DFT results

h-BN in P63/mmc, Be on B's site next to Be on B's site, at the measured lattice, charge +1, spin 3/2, about C1 symmetry, nucleus: N with 2 B at 1.46 Å and 1 Be at 1.67 Å, 2.55 Å from the atom with the most spin by DD-PBE0 on HSE06 geometries -> isotropic ¹⁴N hyperfine coupling a 9.77 MHz, axial ¹⁴N hyperfine coupling b (A∥ = a + 2b) 10.5 MHz, quadrupole coupling eQVzz/h of ¹⁴N 4.55 MHz, net spin on the atom (in its Voronoi cell) 0.650 electrons
amorphous ternary oxide containing indium and zinc in a mole ratio of 5 to 1, In atom (bonded to 6 O; 3.83 Å from the defect) at an O vacancy (charge +2; the missing O was bonded to 3 In and 1 Zn; nearest metals Zn at 1.3 Å, In at 2.3 Å, In at 2.4 Å, In at 2.9 Å and Zn at 3.2 Å) by LAK on r2SCAN geometries (remark: such values missed their lab check, which had only other elements; a learned potential made the glass; includes a lasting rearrangement of the glass) -> quadrupole coupling C_Q of ¹¹⁵In 164 MHz
amorphous 1:3:6 indium-gallium-zinc oxide, Zn atom (bonded to 4 O at 1.93 to 2.02 Å), pristine, quenched model 6 by r2SCAN (remark: such values missed their lab check; a learned potential made the glass; the sign means little, as η is near 1) -> quadrupole coupling C_Q of ⁶⁷Zn 15.4 MHz, field-gradient asymmetry η 0.93
amorphous Ga-Zn oxide (Ga:Zn = 1:2), O atom (bonded to 2 Ga and 1 Zn at 1.83 to 1.96 Å), defect-free, quenched sample 4 by HSE06 on r2SCAN geometries (remark: such values missed their lab check; a learned potential made the glass) -> quadrupole coupling C_Q of ¹⁷O 5.78 MHz
diamond-cubic Ge in Fd-3m, Bi on Ge's site next to P on Ge's site, net spin 0 μB at charge +2 and 1 μB at charge +1 by HISS + one-dimensional multiphonon theory with HSE06 coupling (remark: one charge is never the lowest (negative U); the pair isn't bound at some charges; from an extrapolated curve; other routes probably dominate; such values missed their lab check badly, and real capture can be far faster) -> direct multiphonon capture cross-section at 300 K (electron capture at charge +2) 1.1e-16 cm²
Si(111), with one OH on each top Si atom, etch step (*Si)3Si(OH) + H2O(g) → (*Si)2Si(OH)2 + *SiH (H2O breaking the Si-Si back bond), 1.15 nm² cell by transition-state theory on rev-vdW-DF2//r2SCAN+rVV10 (remark: r2SCAN+rVV10 missed its lab check on barriers) -> log10 of the rate of crossing the barrier in s⁻¹ (from the gas at 1 Torr, per free site, 250 °C) -8.4, log10 of the rate of crossing the barrier in s⁻¹ (from the gas at 1 Torr, per free site, 600 °C) -4.4, log10 of the rate constant of crossing the barrier in s⁻¹ (from the adsorbed state, 25 °C) -16.5, log10 of the rate constant of crossing the barrier in s⁻¹ (from the adsorbed state, 250 °C) -4.1, log10 of the rate constant of crossing the barrier in s⁻¹ (from the adsorbed state, 600 °C) 2.6
cubic boron arsenide in No. 216, sulfur hopping between interstitial positions, path: the lowest for long-range travel, charge 0 by HSE06 (remark: an unconfirmed saddle; not checked against measurements) -> lowest principal value of the saddle's elastic dipole less the ground state's orientation average (positive if it expands the crystal) -13.7 eV, middle principal value of the saddle's elastic dipole less the ground state's orientation average (positive if it expands the crystal) 4.5 eV, highest principal value of the saddle's elastic dipole less the ground state's orientation average (positive if it expands the crystal) 16.9 eV
adsorbate-free monoclinic HfO₂(1̄11), band of the Hf-O stretch of O bonded to three Hf and Mo (mixed with the Mo-O stretch of O bonded to three Hf and Mo; one mode per cell) at the reacting site after the step MoCl5 → MoCl4* + Cl*, 1.3 nm² per periodic cell by PBEsol (remark: such values missed their lab check in r2SCAN+rVV10; the product may have lower forms; less sure, as it couples to atoms that were held) -> harmonic wavenumber 506 cm-1
extra O atom at an interstitial site near the amorphous Al₂O₃/amorphous InGaZn₄O₇ interface, in a-Al₂O₃ 0.1 Å from interface 1, bound to 2 O at charge +2, to 2 Al + 3 Zn at charge -2, Fermi energy at the a-InGaZn₄O₇ valence-band edge, against the isolated O₂ molecule by HISS (remark: one site in one model; not converged with the cell's size; its depth differs with its charge; not checked against measurements) -> formation energy (charge +2) -1.86 eV
BeO in the flat-layer P6_3/mmc-type hexagonal structure (planarity imposed), 50% of cation sites occupied by Zn, 0 GPa, Be₂₄Zn₂₄O₄₈ quasirandom supercell, single configuration by r2SCAN+rVV10 (remark: not checked against measurements) -> energy relative to the wurtzite phase 245.5 meV per formula unit
3-atom bismuth nucleus on the surface of monolayer WS₂, putative global minimum, unreacted with the surface by r2SCAN+rVV10 (remark: this method missed its lab check) -> binding energy per atom against isolated adatoms (positive if bound) 1.41 eV, energy to detach one atom as an isolated adatom 2.16 eV, binding energy per atom against free atoms (positive if bound) 1.69 eV
InGaZnO4 in P2/m, W on Ga's site, Ga and Zn ordered in rows, charge +2, spin 1/2, about Cs symmetry, nucleus: Ga with 4 O at 1.87 to 1.92 Å, 3.26 Å from the atom with the most spin by PBEsol on HSE06 geometries (remark: sensitive to the k-mesh) -> quadrupole coupling eQVzz/h of ⁶⁹Ga -10.8 MHz, net spin on the atom (in its Voronoi cell) 0.027 electrons
conversion of surface-bound HCOOH to surface-bound COOH and one H adatom on Ir(111) with acac preadsorbed at an areal density of 3.1 nm⁻², 1.61 nm² cell, acac: acetylacetonate by r2SCAN+rVV10//rev-vdW-DF2 (remark: the same calculation in rev-vdW-DF2 missed its lab check on clean surfaces' barriers; the layer has a lower arrangement that the search missed; counts from the reactant's rearranged layer; the top may be too high, as its layer is in a higher form than the reactant's; the search may have missed a lower arrangement of the layer; it binds differently on the clean surface; the clean surface's cell may differ in width) -> energy of the transition state less that on the clean surface, both relative to the gas 0.00 eV
gallium arsenide (GaAs) in No. 216, Zn_i at the Ga core of the vacancy-type Frank partial, (111) stacking fault bounded by a 1/3⟨111⟩ partial running along ⟨110⟩, minimum-energy core found, linear defect density 1 per 16.0 Å by dielectric-dependent r2SCAN hybrid on r2SCAN geometries (remark: the same calculation in r2SCAN missed its lab check in Si) -> binding energy to the dislocation (positive if they attract, Fermi level at mid-gap, charge 0 at the core and +2 in the bulk) 1.48 eV
zinc-blende gallium phosphide, hydrogen–vacancy complex (Hᵢ–V_P), net charge 0 e by r2SCAN (remark: such values missed their lab check, which had only other elements; one k-point can split like atoms by about 0.3 eV) -> initial-state Ga 2p binding-energy shift from the perfect crystal (one atom 2.0 Å from the defect's centre) 0.41 eV, initial-state Ga 2p binding-energy shift from the perfect crystal (one atom 2.1 Å from the defect's centre) 0.66 eV, initial-state Ga 2p binding-energy shift from the perfect crystal (mean over 2 atoms 2.5 Å from the defect's centre) 0.33 eV, initial-state P 2p binding-energy shift from the perfect crystal (mean over 2 atoms 3.5 Å from the defect's centre, the lower in value of 2 sorts there) 0.00 eV, initial-state P 2p binding-energy shift from the perfect crystal (mean over 2 atoms 3.5 Å from the defect's centre, the higher in value of 2 sorts there) 0.08 eV, initial-state P 2p binding-energy shift from the perfect crystal (mean over 2 atoms 3.6 Å from the defect's centre) 0.08 eV
cluster of 3 Zn atoms on Ta(110), lowest in energy among the flat-lying isomers by r2SCAN+rVV10 -> shortest Zn-Zn distance within the cluster 2.66 Å, shortest distance to a surface Ta atom 2.64 Å, net Bader charge on the cluster -0.78 e, net Hirshfeld spin moment on the cluster 0.0 μB, adhesion energy against the free cluster frozen in this shape (positive if bound) 5.98 eV
the reaction CH3C(O)2CHC(CH2)O* → CH3C(O)2CHC(CH)O* + H* on Rh(100) by optB88-vdW//rev-vdW-DF2 (remark: not checked against measurements) -> reaction energy (each species adsorbed separately) 0.36 eV
surface-hydroxylated α-Al₂O₃(0001) with bridge-bonded OH at an areal density of 15.3 nm⁻², band of the bend of OH bonded to two Al (mixed with the rock of CH3 bonded to Al; the 4th highest in wavenumber of 4 such; one mode per cell) at the reacting site after the step O-SiMe3* + AlMe3 → O-AlMe2* + SiMe4 (earlier: SiMe3(NMe2) binds at O-H and loses NMe2 as HNMe2), 1.4 nm² per periodic cell by r2SCAN+rVV10 (remark: the product may have lower forms; less sure, as it couples to atoms that were held) -> share of the named motion in the band 24 %
gas-phase ligand-exchange reaction TaH₂(CH₃)Cl₂ + BH₃ → TaH₃Cl₂ + BH₂CH₃ by ωB97X-D3(BJ) -> Ta-H distance (new bond in the first product) 1.73 Å, Ta-H Mayer bond order (new bond in the first product) 0.95, Hirshfeld charge on the Ta in the first product 0.52 e, B-C distance (new bond in the second product) 1.56 Å, B-C Mayer bond order (new bond in the second product) 1.16, Hirshfeld charge on the B in the second product 0.18 e
stibnite antimony sulfide, germanium at the sulfur position, Wyckoff position 4c, coordinated by 3 Sb at an average distance of 2.75 Å, most favourable growth conditions, Δμ_Ge = -0.14 eV and Δμ_S = -0.53 eV relative to the elemental phases by r2SCAN+rVV10 with HSE06 band edges (remark: not checked against measurements) -> formation energy with Fermi level at valence band top (charge +4) -1.94 eV, formation energy with Fermi level at valence band top (charge +3) -0.86 eV, formation energy with Fermi level at valence band top (charge +2) -0.57 eV, formation energy with Fermi level at valence band top (charge +1) 0.58 eV, formation energy with Fermi level at valence band top (charge 0) 1.32 eV, formation energy with Fermi level at valence band top (charge -1) 2.76 eV
A-type lanthana, silicon–hafnium complex (Si_La–Hf_La), +2 charge state, O site with coordination number 4, point group C1, pseudo-Cs by HSE06 at r2SCAN's lattice -> mean distance from Si to 4 O neighbours (for the defect's Si) 1.656 Å
a bilayer of ZrSSe (S-Zr-Se from the bottom) on GaSe sliding from AbbA BcA to AbbA CaB stacking, sites lettered from the bottom, anions in capitals, strained to a common lattice by rev-vdW-DF2 (remark: not checked against measurements) -> lattice constant 3.748 Å, change in the electrostatic potential step (vacuum above minus below) 51.5 mV, switchable 2D polarization (half the magnitude of the change in the vertical dipole per area) 0.228 pC/m
Zr at the coincidence interface of Mo(110) with Ta-terminated WC-type TaN(0001), most stable site, one solute atom per 1.05 nm², matched at 15:14 surface cells, rotated by 0.4°, TaN strained by 1.4% and -0.7% by r2SCAN (remark: an idealized interface, with no sites tried inside the TaN) -> shortest Zr-Mo distance from the solute 2.72 Å, Bader charge of the Zr solute 1.20 e, Hirshfeld magnetic moment of the Zr solute 0.00 μB, Voronoi volume of the Zr solute 16.4 Å³
amorphous ternary oxide containing indium and zinc in a mole ratio of 1 to 3, O atom (neighbours Zn at 1.91 Å (which has 4 O), Zn at 1.96 Å (4 O), In at 2.07 Å (4 O); 4.51 Å from the defect) at an O vacancy holding one H (charge 0; as H on metal; the missing O was bonded to 2 In and 2 Zn; nearest metals In at 2.0 Å, Zn at 2.1 Å, Zn at 2.3 Å, In at 2.6 Å and Zn at 2.7 Å) by HSE06 on r2SCAN geometries (remark: a learned potential made the glass; it may ionize in a larger cell; this form is never the stable one in HSE06) -> net s spin on the atom (in its PAW sphere) 0.007 electrons, net p spin on the atom (in its PAW sphere) 0.061 electrons
amorphous In-Ga-Zn oxide (In:Ga:Zn = 3:1:1), Zn atom (bonded to 4 O; 1.96 Å from the defect) at an O vacancy with one H 3.9 Å away (charge +1; as H on metal; the missing O was bonded to 1 In and 3 Zn; the metals nearest to the vacant site are Zn at 2.0 Å, Zn at 2.1 Å, Zn at 2.4 Å, In at 2.5 Å and In at 3.0 Å) by r2SCAN (remark: such values missed their lab check; a learned potential made the glass) -> quadrupole coupling C_Q of ⁶⁷Zn 27.5 MHz, field-gradient asymmetry η 0.44
Ga dangling bond with As_3 back-bonding and an added H, near the Al₂O₃-on-In₀.₅Ga₀.₅As(110) interface, 1.1 Å deep in In₀.₅Ga₀.₅As, from interface 1 at its top (110) face bordering Al₂O₃ by r2SCAN (remark: one site in one model; shallow levels aren't counted; a lower structure may be missing) -> stable charge across the gap of In0.5Ga0.5As 0.00 e
hafnium silicate (HfSiO₄) in No. 141, yttrium–phosphorus complex (Y_Hf–P_Si), minimum-energy configuration at every charge state by DD-r2SCAN (remark: not checked against measurements) -> transition level above valence band (+1/0) 0.73 eV, pressure coefficient of the transition level's height above the valence band (+1/0) -9 meV/GPa, pressure coefficient of the transition level's depth below the conduction band (+1/0) 34 meV/GPa
Re in P63/mmc, Au migration by the vacancy mechanism, on Re's site, paired with a vacancy of Re by r2SCAN (remark: not checked against measurements) -> migration barrier (within the (001) plane) 1.91 eV, upper bound on the migration barrier (in all three dimensions) 2.12 eV, top of the highest hop in which the guest moves (above the lowest guest-vacancy pair) 1.79 eV, solute-vacancy binding energy (positive if they attract) 0.25 eV
otherwise clean AlN(101̄0) surface, reaction SiH2Cl2(g) + NH2* → NH(SiH2Cl)* + HCl(g) (exchange with a surface group; the two bonds swap partners) at a surface Al atom, a neighbouring N is H-terminated, 1.23 nm² supercell by r2SCAN+rVV10 (remark: the reference surface relaxed to a lower form; the surface rearranged as it relaxed) -> zero-point correction to the adsorption energy before reaction 0.04 eV, zero-point correction to the reaction energy (from the separated reactants to the separated products) -0.14 eV
the gas-phase dissociative electron attachment e⁻ + SbMe2(NEtMe) → SbMe(NEtMe) + CH3⁻ by B2GP-PLYP-D3(BJ)//ωB97X-D3(BJ) (remark: not checked against measurements) -> thermochemical threshold energy at 0 K 2.42 eV
amorphous ternary oxide containing indium and gallium in a mole ratio of 2 to 1, O atom (bonded to 1 In and 2 Ga; 3.21 Å from the defect) at interstitial H (charge -1; as a hydroxyl; nearest metals In at 2.6 Å, In at 2.6 Å, In at 2.8 Å, In at 2.9 Å and In at 3.3 Å) by LAK on r2SCAN geometries (remark: such values missed their lab check; a learned potential made the glass; metals trap two of the electrons, and in HSE06 such forms are almost never as stable as charge +1) -> quadrupole coupling C_Q of ¹⁷O 4.51 MHz
ZrO₂(001) (monoclinic, hydroxylated, 7.5 bridging OH/nm²), band of the O-H stretch of weakly hydrogen-bonded OH bonded to two Zr (2 modes per cell) at the reacting site after the step O-H* + HfCl4 → O-HfCl3* + HCl, 1.1 nm² per periodic cell by r2SCAN+rVV10 (remark: not checked against measurements; the product may have lower forms) -> infrared intensity (per cell, field normal to the surface) 71 km/mol